Compound & System & Method & Remark & ⁶⁷Zn Fermi contact parameter a [MHz] & Axial component (A∥ − A_iso)/2 of the ⁶⁷Zn hyperfine tensor [MHz] \\
\hline
ZnO & substitutional Pd impurity at the Zn site, charge +1, spin 3/2, about C3v symmetry, nucleus: Zn with 4 O at 1.96 to 2.01 Å, 3.29 Å from the atom with the most spin, mean of 3 alike & DD-PBE0 on HSE06 geometries & the isotropic part lacks core polarization & -1.58 & -0.25 \\